Computed values

PBEsol gives the (111) surface of Ca3Sc4O9 (C2/m) a surface energy of 1.4 J/m². r2SCAN+rVV10 predicts that Ag2Cu2MgCdSi2Te8 (P1, triclinic) has a calculated band gap of 1.2 eV.